Simulation summary

Within r²SCAN molecular dynamics, the recoil ejection of Ge from the surface of bare Si0.5Ge0.5(100), with buckled dimers (p(2×2)) (kick along the outward normal to the Ge atom, which has 2 Ge-Ge and 1 Ge-Si bonds to the surface and is outermost, 1.22 nm² cell at 0 K, one trajectory after a recoil of 7.518 eV) is found to have a magnetic moment within the Ge's atomic spheres (at 131.34 fs) of 0.66 μB and a magnetic moment within the Ge's atomic spheres (at 171.09 fs) of 0.72 μB.